Computed values

Crystal & Case & Method & Remark & Result \\
\hline
the reaction Mo(NH3)F3* → Mo(NH2)F3* + H* on Mo/N-terminated β-Mo2N(001) & - & harmonic transition-state theory on RPBE//rev-vdW-DF2 & - & log10 of the forward rate coefficient in s⁻¹ at 200 °C 3.8; log10 of the forward rate coefficient in s⁻¹ at 300 °C 5.1; log10 of the forward rate coefficient in s⁻¹ at 400 °C 6.1; base-10 logarithm of the per-site reverse rate constant in s⁻¹ at 300 °C and unit coverages -1.2 \\
reaction cyclo[CH2CH2CH2CH2CH]* → cyclo[CH2CH2CH2CHCH]* + H* on Si-terminated hexagonal MoSi2(10-11) & - & harmonic transition-state theory on r²SCAN+rVV10//rev-vdW-DF2 & the same calculation in rev-vdW-DF2 missed its lab check on barriers & log10 of the forward rate coefficient in s⁻¹ at 200 °C -0.8; log10 of the forward rate coefficient in s⁻¹ at 300 °C 1.5; log10 of the forward rate coefficient in s⁻¹ at 400 °C 3.1; base-10 logarithm of the per-site reverse rate constant in s⁻¹ at 300 °C and unit coverages -1.7 \\
adsorbed SiF + adsorbed H → adsorbed HF + adsorbed Si over W(110) & - & harmonic transition-state theory on optB88-vdW//rev-vdW-DF2 & the same calculation in rev-vdW-DF2 missed its lab check on barriers; a lower path, on which other bonds change too, may exist & base-10 logarithm of the per-site forward rate constant in s⁻¹ at 200 °C and unit coverages -13.7; base-10 logarithm of the per-site forward rate constant in s⁻¹ at 300 °C and unit coverages -8.9; base-10 logarithm of the per-site forward rate constant in s⁻¹ at 400 °C and unit coverages -5.6; base-10 logarithm of the per-site reverse rate constant in s⁻¹ at 300 °C and unit coverages 7.2 \\
reaction cyclo[C(CH$_2$CH$_3$)(SiI)CHCHCHCH]* → cyclo[C(CH$_2$CH$_3$)(Si)CHCHCHCH]* + I* on Si-terminated NiSi$_2$(111) & - & harmonic transition-state theory on rev-vdW-DF2 & this method missed its lab check on barriers & log10 of the forward rate coefficient in s⁻¹ at 200 °C 10.7; log10 of the forward rate coefficient in s⁻¹ at 300 °C 11.0; log10 of the forward rate coefficient in s⁻¹ at 400 °C 11.2; base-10 logarithm of the per-site reverse rate constant in s⁻¹ at 300 °C and unit coverages 11.1 \\
reaction Rh(acac)(CO)2* + H* → Rh(CO)2* + Hacac* on Rh(111) precovered with 5.1 H per nm² & 1.57 nm² cell, Hacac: acetylacetone (enol), acac: acetylacetonate & harmonic transition-state theory on RPBE//rev-vdW-DF2 & the barrier may be too low, as DFT didn't follow the whole path; DFT didn't follow the whole path; may be too fast, as any rise to the separated fragments isn't counted & base-10 logarithm of the per-site forward rate constant in s⁻¹ at 200 °C and unit coverages -2.2; base-10 logarithm of the per-site forward rate constant in s⁻¹ at 300 °C and unit coverages 0.4; base-10 logarithm of the per-site forward rate constant in s⁻¹ at 400 °C and unit coverages 2.3 \\
reaction NiH(tmeda)Cl* + H* → Ni(tmeda)Cl* + H2* on Al/Ni-terminated NiAl(110) & tmeda: tetramethylethylenediamine & harmonic transition-state theory on rev-vdW-DF2 & this method missed its lab check on barriers; only an estimate, as no saddle converged; further bonds break past the saddle & base-10 logarithm of the per-site forward rate constant in s⁻¹ at 200 °C and unit coverages 3.0; base-10 logarithm of the per-site forward rate constant in s⁻¹ at 300 °C and unit coverages 5.0; base-10 logarithm of the per-site forward rate constant in s⁻¹ at 400 °C and unit coverages 6.4; base-10 logarithm of the per-site reverse rate constant in s⁻¹ at 300 °C and unit coverages 8.2 \\
the reaction CH3C(CH2)CHC(CH2)CH2* + O* → CH3C(CH)CHC(CH2)CH2* + OH* on Ru(10-15) & - & harmonic transition-state theory on optB88-vdW//rev-vdW-DF2 & the same calculation in rev-vdW-DF2 missed its lab check on barriers & base-10 logarithm of the per-site forward rate constant in s⁻¹ at 200 °C and unit coverages -8.7; base-10 logarithm of the per-site forward rate constant in s⁻¹ at 300 °C and unit coverages -4.9; base-10 logarithm of the per-site forward rate constant in s⁻¹ at 400 °C and unit coverages -2.3; base-10 logarithm of the per-site reverse rate constant in s⁻¹ at 300 °C and unit coverages -0.6 \\
the reaction cyclo[CCHCHCHCH]* → cyclo[CCCHCHCH]* + H* on Co/Si-terminated CoSi(100) & - & harmonic transition-state theory on rev-vdW-DF2 & this method missed its lab check on barriers & log10 of the forward rate coefficient in s⁻¹ at 200 °C 7.0; log10 of the forward rate coefficient in s⁻¹ at 300 °C 8.0; log10 of the forward rate coefficient in s⁻¹ at 400 °C 8.8; base-10 logarithm of the per-site reverse rate constant in s⁻¹ at 300 °C and unit coverages 11.7 \\
the reaction CH2NHC* → CH2NC* + H* on Ni-terminated δ-Ni2Si(100) (axes b < a < c) & - & harmonic transition-state theory on rev-vdW-DF2 & this method missed its lab check on barriers & log10 of the forward rate coefficient in s⁻¹ at 200 °C 5.8; log10 of the forward rate coefficient in s⁻¹ at 300 °C 7.2; log10 of the forward rate coefficient in s⁻¹ at 400 °C 8.2; base-10 logarithm of the per-site reverse rate constant in s⁻¹ at 300 °C and unit coverages 2.3 \\
the reaction Ti(CH3CH(CH3)O)* + H* → Ti* + CH3CH(CH3)OH* on Al-terminated Al3Ti(110) & - & harmonic transition-state theory on optB88-vdW//rev-vdW-DF2 & the same calculation in rev-vdW-DF2 missed its lab check on barriers; only an estimate, as no saddle converged & base-10 logarithm of the per-site forward rate constant in s⁻¹ at 200 °C and unit coverages -10.2; base-10 logarithm of the per-site forward rate constant in s⁻¹ at 300 °C and unit coverages -6.2; base-10 logarithm of the per-site forward rate constant in s⁻¹ at 400 °C and unit coverages -3.3; base-10 logarithm of the per-site reverse rate constant in s⁻¹ at 300 °C and unit coverages 8.2 \\
elementary step SiH$_3$N(CH$_3$)$_2$* + * → SiH$_2$N(CH$_3$)$_2$* + H* on TaSi$_2$(10-12) with Si termination & - & harmonic transition-state theory on optB88-vdW//rev-vdW-DF2 & the same calculation in rev-vdW-DF2 missed its lab check on barriers & log10 of the forward rate coefficient in s⁻¹ at 200 °C 12.4; log10 of the forward rate coefficient in s⁻¹ at 300 °C 12.6; log10 of the forward rate coefficient in s⁻¹ at 400 °C 12.7; base-10 logarithm of the per-site reverse rate constant in s⁻¹ at 300 °C and unit coverages 7.6; log₁₀ of the surface reaction probability per collision from the gas phase at 300 °C 0.0 \\
bond cleavage in COOH* yielding CO$_2$* + H* on ε-TaN(10-11) terminated by N atoms & - & harmonic transition-state theory on optB88-vdW//rev-vdW-DF2 & the same calculation in rev-vdW-DF2 missed its lab check on barriers & log10 of the forward rate coefficient in s⁻¹ at 200 °C 10.2; log10 of the forward rate coefficient in s⁻¹ at 300 °C 10.6; log10 of the forward rate coefficient in s⁻¹ at 400 °C 10.9; base-10 logarithm of the per-site reverse rate constant in s⁻¹ at 300 °C and unit coverages -0.6 \\
the reaction CH3CNCH* → CH2CNCH* + H* on Ir(111) & - & harmonic transition-state theory on optB88-vdW//rev-vdW-DF2 & the same calculation in rev-vdW-DF2 missed its lab check on barriers & log10 of the forward rate coefficient in s⁻¹ at 200 °C 6.6; log10 of the forward rate coefficient in s⁻¹ at 300 °C 7.7; log10 of the forward rate coefficient in s⁻¹ at 400 °C 8.5; base-10 logarithm of the per-site reverse rate constant in s⁻¹ at 300 °C and unit coverages 7.1 \\
surface step Al(CH$_3$)$_2$ClF* + RhF$_5$* → Rh(CH$_3$)F$_5$* + Al(CH$_3$)ClF* on the Al/Rh-terminated (110) face of RhAl & - & harmonic transition-state theory on rev-vdW-DF2 & this method missed its lab check on barriers; only an estimate, as no saddle converged; further bonds break past the saddle & base-10 logarithm of the per-site forward rate constant in s⁻¹ at 200 °C and unit coverages 1.5; base-10 logarithm of the per-site forward rate constant in s⁻¹ at 300 °C and unit coverages 3.3; base-10 logarithm of the per-site forward rate constant in s⁻¹ at 400 °C and unit coverages 4.6; base-10 logarithm of the per-site reverse rate constant in s⁻¹ at 300 °C and unit coverages 11.7 \\
reaction AlH2* + CuI* → AlH2I* + Cu* on Cu(111) & - & harmonic transition-state theory on RPBE//rev-vdW-DF2 & close to its periodic image, so may depend on the cell's size; a lower minimum lies just before the saddle & base-10 logarithm of the per-site forward rate constant in s⁻¹ at 200 °C and unit coverages 12.2; base-10 logarithm of the per-site forward rate constant in s⁻¹ at 300 °C and unit coverages 12.2; base-10 logarithm of the per-site forward rate constant in s⁻¹ at 400 °C and unit coverages 12.2 \\
the reaction SiF2CH3* → CH3* + SiF2* on Mo(110) & - & harmonic transition-state theory on optB88-vdW//rev-vdW-DF2 & the same calculation in rev-vdW-DF2 missed its lab check on barriers & log10 of the forward rate coefficient in s⁻¹ at 200 °C 5.7; log10 of the forward rate coefficient in s⁻¹ at 300 °C 6.8; log10 of the forward rate coefficient in s⁻¹ at 400 °C 7.6; base-10 logarithm of the per-site reverse rate constant in s⁻¹ at 300 °C and unit coverages 6.3 \\